Relaxed structures from a DFT study of these cases:
- C on O's site with added H near the interface of amorphous Al2O3 on amorphous InGaZnO4
- C on O's site near the interface of amorphous Al2O3 on amorphous InGaZnO4

They can include metastable forms and reference structures, such as a clean host or a free molecule. Learned potentials proposed many of the starting structures, and made any amorphous part.

A periodic cell (Al52CGa20HIn20O157Zn20, charge +1), relaxed in r2SCAN:
271
Lattice="11 0 0 0 11 0 0 0 25.6374" pbc="T T T"
O 7.571 9.483 0.228
Ga 8.276 3.747 0.328
O 0.262 9.915 0.254
In 2.558 3.935 0.508
Zn 6.917 0.251 0.641
Zn 3.539 0.512 0.656
O 5.691 7.19 0.658
Ga 5.683 5.303 1.093
O 8.969 5.309 1.117
In 3.563 7.501 1.072
O 1.376 7.712 1.127
In 9.402 9.072 1.07
O 5.852 3.209 1.188
In 10.947 6.13 1.164
O 3.828 5.379 1.319
O 3.088 2.172 1.624
O 9.059 2.634 1.61
Zn 10.958 2.877 1.64
O 3.352 9.78 1.573
O 0.409 0.962 1.756
Zn 1.474 9.629 1.836
O 0.934 4.437 2.168
O 5.828 0.238 2.329
O 9.657 7.516 2.541
O 8.828 10.555 2.512
Ga 5.813 2.068 2.568
O 6.398 5.529 2.877
Zn 8.465 5.785 2.981
Ga 10.403 0.269 3.114
O 4.326 7.674 3.088
Ga 2.857 1.966 3.416
Zn 8.838 2.827 3.512
O 0.433 9.691 3.509
In 4.324 9.844 3.453
O 1.077 6.673 3.676
O 7.165 2.009 3.83
O 4.605 2.624 3.887
Zn 5.014 4.632 3.985
Ga 1.369 4.832 3.952
Ga 10.766 7.939 3.965
O 2.936 0.296 4.127
Zn 2.888 7.082 4.242
In 7.42 10.862 4.159
O 9.361 4.482 4.275
In 6.05 7.274 4.314
O 1.667 2.963 4.353
O 10.123 1.417 4.526
O 6.052 9.342 4.482
O 3.232 5.156 4.559
O 7.963 6.844 4.989
Zn 1.657 10.123 5.027
O 2.997 8.76 5.154
Ga 5.71 2.338 5.504
O 6.186 4.141 5.531
O 8.8 10.007 5.532
Zn 0.098 2.925 5.614
O 10.706 8.051 5.769
O 0.856 4.847 5.867
O 6.614 0.832 5.969
In 8.263 4.94 5.963
O 5.157 6.743 6.196
In 2.798 3.95 6.332
In 9.839 0.474 6.53
O 4.134 2.231 6.58
In 8.729 8.166 6.608
Zn 0.294 6.453 6.725
O 0.917 10.671 6.74
In 3.926 8.194 6.937
O 9.698 2.588 7.038
Zn 2.727 0.859 7.099
O 1.47 2.469 7.147
O 4.19 10.278 7.322
Zn 5.637 5.275 7.438
O 9.412 6.215 7.399
O 1.808 7.546 7.637
In 6.376 10.697 7.65
O 7.403 4.394 7.798
O 7.088 8.688 7.831
Ga 0.937 9.207 7.913
O 3.972 4.434 7.996
O 8.43 0.354 8.144
In 8.03 2.496 8.478
O 10.208 8.983 8.539
Ga 4.372 2.656 8.569
O 6.038 1.824 8.673
In 0.165 2.998 8.713
O 3.332 1.095 9.084
Zn 8.469 5.492 9.062
O 4.225 8.173 9.09
Ga 3.89 10.109 9.207
O 10.962 1.066 9.448
O 2.01 9.718 9.372
Zn 2.413 7.166 9.498
O 6.116 5.913 9.553
O 9.372 3.77 9.678
In 6.373 8.013 9.684
O 5.719 10.24 9.782
O 1.504 3.937 9.985
In 9.379 10.908 9.971
Zn 1.665 0.5 10.065
Ga 10.155 7.941 10.093
O 8.51 7.087 10.235
O 4.391 3.364 10.423
O 0.595 6.856 10.37
Zn 6.092 1.058 10.51
O 8.03 1.437 10.566
Ga 4.947 5.106 10.691
O 3.51 6.332 10.896
Ga 2.715 3.097 11.181
O 9.921 9.396 11.234
In 0.702 5.148 11.559
O 2.074 1.456 11.662
In 8.96 2.874 11.691
Ga 4.162 7.771 11.847
O 5.977 8.049 11.944
O 3.392 9.494 11.879
Zn 8.267 6.595 12.142
O 5.193 1.232 12.152
O 10.776 3.405 12.385
O 8.246 4.757 12.389
O 2.373 4.253 12.575
O 5.316 5.161 12.567
Zn 4.74 10.534 12.737
O 10.103 0.599 12.796
Ga 0.847 1.265 13.003
Ga 9.926 9.541 13.132
O 8.444 8.155 13.228
Zn 3.504 5.456 13.403
O 3.314 7.415 13.447
O 0.501 8.407 13.429
Ga 2.218 9.156 13.353
Ga 5.886 2.274 13.457
O 7.803 2.301 13.567
C 5.743 4.216 13.624
O 0.122 5.666 13.571
Ga 6.704 8.454 13.717
O 1.64 10.843 13.899
Al 7.797 4.233 14.026
O 6.169 10.195 14.013
Al 10.966 3.978 14.163
H 4.898 4.135 14.313
O 0.766 2.394 14.412
Al 0.456 7.04 14.59
In 9.289 1.196 14.836
O 9.526 10.09 14.85
O 9.337 3.711 14.937
O 7.614 5.777 14.975
O 3.158 9.293 15.06
O 5.289 1.578 15.186
O 5.74 7.638 15.166
O 4.069 5.801 15.377
Al 3.616 7.584 15.36
O 1.906 6.791 15.529
Al 6.123 0.039 15.586
Al 5.862 5.727 15.586
Al 2.009 10.518 15.652
O 3.03 3.478 15.789
O 10.216 7.327 15.775
O 0.645 4.324 15.965
Al 1.373 2.569 16.105
Al 2.393 5.121 16.083
O 7.71 0.515 16.17
Al 8.637 6.616 16.171
O 2.286 1.085 16.312
Al 4.562 2.798 16.338
Al 9.872 9.064 16.27
O 8.166 8.354 16.424
O 0.587 9.704 16.37
O 5.788 4.124 16.544
O 10.512 1.931 16.606
O 5.508 9.819 16.72
Al 9.71 3.587 16.762
Al 6.479 8.265 16.883
O 8.901 5.19 17.219
O 6.64 6.403 17.297
O 3.886 7.746 17.276
O 8.02 2.889 17.356
Al 7.199 4.434 17.592
O 2.784 10.258 17.702
Al 7.833 1.209 17.791
O 2.436 5.307 17.837
O 4.332 2.024 17.891
Al 4.23 9.377 17.861
Al 2.655 1.148 18.144
O 1.542 2.668 18.054
Al 1.059 9.661 18.072
Al 2.714 6.944 18.373
O 10.148 9.161 18.413
O 10.311 3.582 18.533
O 6.441 0.54 18.646
Al 10.855 1.832 18.609
O 1.359 8.023 18.587
O 9.277 0.845 18.743
Al 1.114 4.368 18.684
O 6.61 8.52 18.68
O 0.864 0.263 18.817
O 0.077 5.819 18.889
Al 7.141 6.828 19.134
Al 9.408 5.122 19.205
Al 10.664 7.505 19.249
O 7.397 4.835 19.314
O 8.893 6.926 19.286
Al 5.122 1.577 19.465
Al 9.451 10.327 19.612
O 4.509 9.402 19.655
Al 6.341 9.999 19.805
O 3.352 0.983 19.865
O 3.438 6.771 19.961
O 0.419 1.962 20.427
O 5.991 2.855 20.45
O 1.846 4.291 20.361
O 5.915 6.445 20.373
O 7.975 10.146 20.475
Al 0.931 0.248 20.708
Al 6.13 4.677 20.805
Al 4.809 7.813 20.766
O 2.055 9.83 20.842
O 5.557 0.409 20.882
O 9.718 4.787 20.928
Al 3.738 10.562 20.935
O 0.072 7.55 20.981
O 10.42 10.381 21.045
Al 2.921 5.516 21.088
Al 1.256 3.033 21.483
O 6.16 8.833 21.466
O 4.348 4.601 21.644
Al 6.588 1.706 21.824
Al 0.007 5.848 21.797
Al 1.638 8.228 21.773
O 3.569 8.26 22.023
Al 7.575 9.641 22.128
O 1.769 6.323 22.152
O 8.26 2.372 22.251
O 7.171 4.883 22.312
Al 8.869 4.234 22.4
O 0.955 0.517 22.518
O 2.652 2.495 22.51
O 0.356 3.991 22.628
O 3.841 10.976 22.747
Al 4.118 3.394 22.926
Al 10.577 10.268 22.858
O 6.974 0.127 22.996
O 9.04 9.1 22.981
O 5.592 2.431 23.126
O 9.754 5.978 23.085
Al 2.43 0.881 23.304
O 0.747 8.901 23.273
O 5.005 6.456 23.604
Al 4.122 7.925 23.643
Al 6.558 5.774 23.727
Al 5.33 10.847 23.723
Al 9.249 7.491 23.772
Al 8.695 1.746 23.873
O 9.977 0.539 24.187
O 9.29 3.564 24.224
O 7.556 7.184 24.202
Al 0.081 3.935 24.338
O 5.34 9.144 24.251
O 4.041 3.485 24.694
O 2.804 8.056 24.766
O 2.122 0.526 24.958
Al 5.696 2.658 25.026
Al 1.024 8.407 25.011
O 6.672 4.617 25.113
O 5.18 0.82 25.214
O 7.484 1.959 25.174
O 0.988 5.146 25.21
O 10.252 7.672 25.228
Al 6.536 8.239 25.21
O 0.562 2.571 25.346
Al 0.423 0.74 25.513

A periodic cell (Al52CGa20HIn20O157Zn20, charge +1), relaxed in r2SCAN:
271
Lattice="11 0 0 0 11 0 0 0 25.6374" pbc="T T T"
O 7.573 9.483 0.22
Ga 8.285 3.752 0.32
O 0.271 9.92 0.253
In 2.569 3.942 0.489
Zn 6.94 0.254 0.656
Zn 3.555 0.516 0.663
O 5.7 7.19 0.656
Ga 5.69 5.304 1.079
O 8.965 5.317 1.118
In 3.572 7.504 1.071
O 1.383 7.716 1.135
In 9.405 9.079 1.05
O 5.86 3.225 1.175
In 10.942 6.142 1.163
O 3.834 5.381 1.313
O 3.107 2.186 1.623
O 9.075 2.646 1.604
Zn 10.974 2.893 1.639
O 3.343 9.794 1.588
O 0.419 0.975 1.75
Zn 1.466 9.633 1.843
O 0.93 4.464 2.167
O 5.817 0.252 2.336
O 9.639 7.537 2.538
O 8.8 10.586 2.466
Ga 5.779 2.087 2.551
O 6.391 5.542 2.871
Zn 8.453 5.799 2.977
Ga 10.374 0.292 3.08
O 4.305 7.683 3.088
Ga 2.842 1.99 3.41
Zn 8.815 2.86 3.493
O 0.4 9.716 3.501
In 4.286 9.86 3.472
O 1.04 6.698 3.702
O 7.141 2.043 3.807
O 4.59 2.654 3.881
Ga 1.351 4.856 3.949
Zn 5 4.658 3.978
Ga 10.73 7.971 3.97
In 7.38 10.877 4.113
O 2.911 0.332 4.153
Zn 2.86 7.103 4.231
O 1.645 2.989 4.33
O 9.348 4.499 4.285
In 6.027 7.287 4.303
O 10.094 1.44 4.491
O 3.215 5.18 4.548
O 6.019 9.357 4.484
O 7.937 6.857 4.98
Zn 1.605 10.165 5.028
O 2.953 8.801 5.12
Ga 5.736 2.369 5.471
O 6.189 4.173 5.524
O 8.762 10.01 5.474
Zn 0.072 2.945 5.577
O 10.664 8.09 5.778
O 6.631 0.857 5.939
O 0.844 4.859 5.873
In 8.226 4.951 5.965
O 5.129 6.786 6.19
In 2.787 3.967 6.315
In 9.767 0.498 6.467
O 4.156 2.252 6.556
In 8.67 8.184 6.574
Zn 0.282 6.479 6.702
O 0.827 10.692 6.735
In 3.887 8.251 6.897
Zn 2.737 0.879 7.045
O 9.688 2.595 7.014
O 1.47 2.434 7.072
O 4.157 10.355 7.279
O 9.401 6.25 7.376
Zn 5.617 5.368 7.501
O 1.755 7.615 7.601
In 6.368 10.757 7.639
O 7.391 4.429 7.833
O 7.053 8.748 7.802
Ga 0.837 9.234 7.89
O 3.96 4.449 7.96
O 8.432 0.379 8.133
In 8.046 2.525 8.505
Ga 4.414 2.673 8.491
O 6.062 1.805 8.636
O 10.139 9.026 8.623
In 0.192 2.949 8.657
Zn 8.561 5.485 9.03
O 4.198 8.276 9.017
O 3.3 1.131 9.1
Ga 3.883 10.197 9.166
O 1.983 9.699 9.355
O 5.929 5.993 9.501
Zn 2.347 7.474 9.512
O 10.934 1.089 9.569
O 9.446 3.769 9.633
In 6.289 8.062 9.63
O 5.692 10.305 9.803
O 1.604 3.819 9.875
In 9.341 10.888 9.964
Zn 1.622 0.441 10.103
Ga 10.021 7.906 10.129
O 8.371 7.059 10.206
O 4.49 3.327 10.32
O 0.543 6.924 10.346
Zn 6.11 1.152 10.535
O 8.063 1.477 10.587
Ga 4.752 5.136 10.629
O 3.362 6.45 10.848
Ga 2.815 2.916 11.023
O 9.833 9.374 11.307
In 1.039 5.223 11.404
O 2.15 1.355 11.694
In 9.215 2.845 11.673
Zn 7.574 6.329 11.946
Ga 4.128 7.716 11.947
O 5.938 8.036 11.934
O 3.392 9.473 11.976
O 5.28 1.324 12.226
O 2.756 4.273 12.239
O 10.929 3.749 12.321
O 5.645 5.285 12.296
O 8.311 4.634 12.367
Zn 4.758 10.604 12.696
O 10.113 1.15 12.802
Ga 0.939 1.294 13.071
Ga 9.777 8.988 13.119
O 8.301 7.821 13.191
Ga 2.184 9.145 13.402
Ga 5.941 2.427 13.532
H 4.48 4.068 13.539
C 5.525 4.426 13.495
O 3.274 7.363 13.532
O 0.51 8.249 13.463
Zn 3.096 5.409 13.652
O 0.932 5.607 13.738
Ga 6.654 8.409 13.739
O 7.795 2.394 13.806
Al 8.063 4.194 14.031
O 6.165 10.161 14.005
O 1.492 10.786 13.966
Al 0.191 4.034 14.091
O 1.127 2.575 14.33
O 9.5 10.007 14.596
In 9.29 1.14 14.801
Al 0.599 6.995 14.755
O 9.597 3.883 14.86
O 7.566 5.612 14.989
O 5.697 7.535 15.148
O 3.111 9.276 15.093
O 5.322 1.594 15.201
Al 5.74 5.509 15.248
O 3.956 5.777 15.44
Al 3.636 7.583 15.454
Al 6.146 0.025 15.576
O 10.127 7.268 15.643
Al 1.958 10.479 15.722
O 3.066 3.483 15.881
O 1.919 6.899 15.875
Al 1.431 2.569 16.114
Al 9.797 9.032 16.071
O 7.772 0.416 16.161
O 0.703 4.32 16.152
Al 8.53 6.574 16.184
O 2.292 1.058 16.318
Al 2.411 5.117 16.251
O 8.12 8.375 16.309
O 10.559 1.928 16.442
Al 4.593 2.787 16.376
O 0.46 9.697 16.384
O 5.779 4.14 16.509
Al 9.846 3.628 16.705
O 5.501 9.8 16.699
Al 6.449 8.211 16.893
O 8.063 2.889 17.213
O 8.982 5.177 17.204
O 6.837 6.425 17.333
O 3.998 7.733 17.339
Al 7.244 4.459 17.51
Al 7.877 1.225 17.747
O 2.726 10.191 17.666
O 4.34 1.979 17.903
Al 4.227 9.398 17.866
O 2.527 5.268 17.984
O 1.55 2.619 18.087
Al 0.97 9.612 18.101
Al 2.651 1.107 18.159
Al 2.752 6.95 18.4
O 10.324 3.533 18.523
O 6.485 0.557 18.626
O 1.377 7.997 18.614
O 10.174 9.125 18.552
O 9.315 0.845 18.715
Al 10.888 1.819 18.67
Al 1.133 4.341 18.71
O 6.675 8.538 18.677
O 0.874 0.239 18.837
O 0.096 5.783 18.907
Al 7.199 6.836 19.132
Al 9.421 5.078 19.206
O 7.434 4.77 19.277
O 8.93 6.883 19.347
Al 10.682 7.47 19.3
Al 5.144 1.552 19.467
O 4.538 9.4 19.646
Al 9.467 10.341 19.643
Al 6.376 10.001 19.79
O 3.366 0.933 19.867
O 3.463 6.788 20
O 5.952 6.426 20.34
O 1.854 4.276 20.396
O 0.441 1.944 20.459
O 6.004 2.832 20.453
O 7.987 10.192 20.497
Al 0.957 0.227 20.734
Al 6.169 4.656 20.764
Al 4.849 7.796 20.769
O 5.58 0.389 20.876
O 9.754 4.74 20.936
O 2.066 9.806 20.86
O 0.104 7.512 21.023
Al 3.758 10.521 20.952
Al 2.949 5.503 21.093
O 10.427 10.404 21.083
Al 1.282 3.016 21.511
O 6.201 8.811 21.458
O 4.381 4.591 21.631
Al 6.607 1.689 21.821
Al 0.049 5.808 21.816
Al 1.666 8.207 21.788
O 3.61 8.291 22.026
Al 7.596 9.64 22.134
O 1.818 6.31 22.182
O 8.275 2.36 22.255
O 7.189 4.875 22.293
Al 8.878 4.218 22.395
O 0.987 0.507 22.543
O 2.686 2.481 22.514
O 0.397 3.988 22.65
O 3.87 10.972 22.757
Al 4.148 3.389 22.914
Al 10.598 10.264 22.879
O 6.992 0.121 23.008
O 9.058 9.094 22.991
O 5.614 2.418 23.127
O 9.775 5.954 23.092
Al 2.464 0.875 23.317
O 0.767 8.894 23.285
O 5.023 6.46 23.593
Al 4.14 7.928 23.645
Al 6.575 5.769 23.705
Al 5.353 10.846 23.737
Al 9.269 7.477 23.762
Al 8.704 1.738 23.877
O 9.994 0.542 24.199
O 9.303 3.556 24.226
O 7.574 7.175 24.195
Al 0.087 3.946 24.348
O 5.356 9.142 24.256
O 4.061 3.49 24.684
O 2.821 8.055 24.772
O 2.142 0.53 24.971
Al 5.712 2.659 25.018
Al 1.039 8.405 25.016
O 6.686 4.616 25.096
O 5.196 0.822 25.226
O 7.497 1.958 25.181
O 0.992 5.16 25.216
O 10.263 7.67 25.227
Al 6.551 8.229 25.202
O 0.588 2.583 25.35
Al 0.44 0.749 25.511

A periodic cell (Al52CGa20HIn20O157Zn20, net moment 1 μB), relaxed in r2SCAN:
271
Lattice="11 0 0 0 11 0 0 0 25.6374" pbc="T T T"
O 7.578 9.481 0.226
O 0.289 9.917 0.236
Ga 8.305 3.749 0.309
In 2.572 3.947 0.49
Zn 6.966 0.258 0.695
Zn 3.566 0.543 0.692
O 5.709 7.184 0.66
In 9.418 9.093 1.044
Ga 5.694 5.296 1.067
O 8.966 5.327 1.095
In 3.578 7.509 1.085
O 1.393 7.72 1.146
O 5.844 3.232 1.172
In 10.947 6.144 1.178
O 3.84 5.38 1.32
O 3.088 2.208 1.648
O 9.091 2.659 1.604
Zn 10.994 2.894 1.643
O 3.342 9.821 1.607
O 0.413 0.97 1.741
Zn 1.466 9.649 1.843
O 0.926 4.476 2.182
O 5.82 0.291 2.355
O 8.779 10.618 2.435
O 9.633 7.549 2.53
Ga 5.779 2.124 2.569
O 6.385 5.553 2.855
Zn 8.438 5.818 2.947
Ga 10.353 0.308 3.072
O 4.281 7.697 3.085
Ga 2.825 2.028 3.44
Zn 8.846 2.883 3.498
O 0.381 9.732 3.488
In 4.25 9.879 3.505
O 1.034 6.714 3.713
O 7.147 2.11 3.813
O 4.578 2.687 3.889
Zn 4.953 4.703 3.943
Ga 1.309 4.87 3.979
Ga 10.722 7.984 3.967
In 7.357 10.931 4.104
O 2.893 0.372 4.182
O 9.364 4.554 4.243
O 1.596 3.001 4.347
Zn 2.865 7.105 4.272
In 6.029 7.325 4.254
O 10.084 1.466 4.473
O 6.015 9.39 4.456
O 3.176 5.173 4.564
O 7.919 6.886 4.971
Zn 1.574 10.191 5.032
O 2.924 8.833 5.106
O 8.743 10.057 5.441
Ga 5.707 2.442 5.49
O 6.151 4.255 5.499
Zn 0.116 2.938 5.655
O 10.63 8.127 5.767
O 6.579 0.908 5.921
O 0.83 4.909 5.912
In 8.283 4.986 5.942
O 5.004 6.828 6.05
In 2.77 4.062 6.403
In 9.746 0.535 6.454
O 4.144 2.36 6.59
In 8.637 8.232 6.556
Zn 0.264 6.543 6.74
O 0.791 10.75 6.718
In 3.853 8.289 6.908
O 9.725 2.613 7.022
Zn 2.74 0.944 7.053
O 1.489 2.51 7.155
O 4.115 10.403 7.248
Zn 5.63 5.377 7.261
O 9.372 6.304 7.377
O 1.715 7.701 7.597
In 6.341 10.805 7.623
O 7.418 4.384 7.741
O 7.016 8.799 7.752
Ga 0.792 9.312 7.896
O 3.992 4.529 8.039
O 8.419 0.403 8.112
In 8.065 2.53 8.49
O 6.059 1.862 8.64
Ga 4.399 2.711 8.559
O 10.091 9.066 8.62
In 0.212 3.034 8.772
Zn 8.46 5.506 8.991
O 4.163 8.339 9.013
O 3.313 1.158 9.091
O 5.923 6.133 9.087
Ga 3.859 10.238 9.15
O 1.937 9.784 9.346
O 10.932 1.123 9.572
O 9.39 3.798 9.626
Zn 2.236 7.64 9.565
In 6.282 8.131 9.622
O 5.688 10.356 9.729
O 1.676 3.904 9.928
In 9.354 10.89 9.946
Zn 1.648 0.547 10.128
Ga 9.941 7.896 10.111
Ga 4.666 5.312 10.168
O 8.284 7.059 10.196
O 0.456 6.944 10.327
O 4.508 3.438 10.357
Zn 6.112 1.185 10.517
O 8.062 1.454 10.574
O 3.184 6.426 10.707
Ga 2.853 3.057 11.171
O 9.748 9.354 11.297
In 1.169 5.36 11.505
O 2.19 1.431 11.714
In 9.182 2.812 11.672
O 5.505 6.001 11.75
Zn 7.488 6.246 11.93
Ga 4.246 7.504 11.929
O 3.344 9.284 11.895
O 5.897 8.532 11.96
O 10.962 3.656 12.139
O 5.269 1.11 12.194
O 8.174 4.53 12.412
Zn 4.996 10.272 12.44
O 2.723 4.309 12.471
O 10.142 1.13 12.821
Ga 0.971 1.322 13.082
Ga 9.774 8.899 13.09
O 8.295 7.706 13.196
Ga 2.21 9.172 13.327
Zn 4.168 5.138 13.393
O 0.556 8.258 13.418
O 3.485 7.105 13.537
Ga 5.892 2.073 13.596
O 0.534 5.623 13.591
Ga 6.697 8.418 13.769
O 7.788 2.246 13.858
C 5.571 3.93 13.88
Al 0.081 3.983 13.876
O 1.521 10.796 13.954
Al 7.975 4.074 14.086
O 6.274 10.168 14.09
O 1.075 2.628 14.349
O 9.498 9.912 14.572
Al 0.626 6.947 14.654
In 9.317 1.049 14.813
H 5.978 3.904 14.894
O 9.588 3.863 14.852
O 3.066 9.167 15.039
O 7.504 5.521 15.079
O 5.784 7.593 15.244
O 5.346 1.46 15.369
Al 3.65 7.474 15.364
O 4.125 5.743 15.642
O 10.193 7.223 15.616
O 1.957 6.749 15.728
Al 1.97 10.429 15.697
Al 6.208 10.946 15.668
O 3.086 3.412 15.913
Al 5.843 5.711 15.874
Al 9.837 8.97 16.049
Al 1.429 2.537 16.125
Al 8.637 6.487 16.122
O 7.857 0.273 16.242
Al 2.51 5.067 16.209
O 2.268 1.007 16.32
O 10.57 1.872 16.428
Al 4.603 2.727 16.448
O 0.728 4.267 16.414
O 8.206 8.26 16.385
O 0.466 9.663 16.391
Al 9.907 3.58 16.701
O 5.78 4.068 16.826
O 5.534 9.773 16.797
Al 6.527 8.245 16.941
O 8.123 2.771 17.217
O 8.951 5.117 17.227
O 3.959 7.719 17.334
O 6.707 6.408 17.373
Al 7.326 4.263 17.646
O 2.728 10.155 17.672
Al 7.932 1.129 17.789
Al 4.214 9.348 17.884
O 4.311 1.891 17.955
O 2.586 5.247 17.966
O 1.552 2.537 18.137
Al 0.976 9.572 18.108
Al 2.639 1.042 18.177
Al 2.775 6.914 18.399
Al 1.135 4.321 18.55
O 10.305 3.475 18.556
O 1.385 7.947 18.598
O 10.196 9.081 18.598
O 6.514 0.529 18.672
Al 10.912 1.785 18.736
O 6.754 8.513 18.726
O 9.352 0.798 18.778
O 0.886 0.184 18.877
O 0.098 5.748 18.88
Al 9.463 5.033 19.243
Al 7.214 6.795 19.155
O 7.481 4.713 19.348
Al 10.7 7.426 19.299
O 8.941 6.827 19.365
Al 5.131 1.494 19.5
O 4.571 9.354 19.662
Al 9.496 10.29 19.688
Al 6.403 9.97 19.817
O 3.354 0.858 19.919
O 3.478 6.776 20.01
O 1.844 4.267 20.342
O 5.964 6.385 20.352
O 0.447 1.889 20.517
O 5.995 2.793 20.469
O 8.009 10.176 20.543
Al 0.988 0.177 20.764
Al 6.165 4.617 20.786
Al 4.87 7.762 20.782
O 5.593 0.344 20.91
O 2.073 9.739 20.874
O 9.784 4.701 20.971
O 0.123 7.454 21.026
Al 3.765 10.444 20.99
Al 2.949 5.464 21.056
O 10.454 10.355 21.122
Al 1.312 3.019 21.477
O 6.229 8.767 21.488
O 4.384 4.565 21.629
Al 6.609 1.656 21.831
Al 0.084 5.764 21.835
Al 1.678 8.158 21.793
O 3.642 8.29 22.036
O 1.859 6.282 22.186
Al 7.609 9.615 22.167
O 8.272 2.337 22.26
O 7.194 4.853 22.306
Al 8.874 4.188 22.403
O 2.7 2.453 22.499
O 1.02 0.433 22.58
O 0.469 3.987 22.658
O 3.885 10.943 22.789
Al 4.15 3.368 22.915
Al 10.621 10.226 22.905
O 7.011 0.104 23.041
O 9.072 9.071 23.024
O 5.619 2.397 23.138
O 9.807 5.926 23.118
Al 2.486 0.863 23.329
O 0.772 8.832 23.295
O 5.035 6.444 23.6
Al 6.587 5.759 23.709
Al 4.158 7.916 23.655
Al 9.293 7.45 23.779
Al 5.367 10.834 23.767
Al 8.704 1.711 23.879
O 10.004 0.531 24.208
O 9.32 3.537 24.211
O 7.591 7.158 24.205
Al 0.101 3.953 24.342
O 5.372 9.127 24.271
O 4.062 3.48 24.684
O 2.841 8.047 24.785
O 2.163 0.553 24.991
Al 5.718 2.65 25.024
Al 1.054 8.385 25.027
O 6.697 4.604 25.094
O 5.21 0.818 25.25
O 7.509 1.958 25.192
O 0.999 5.166 25.226
O 10.273 7.66 25.249
Al 6.57 8.218 25.211
O 0.596 2.591 25.351
Al 0.452 0.754 25.506
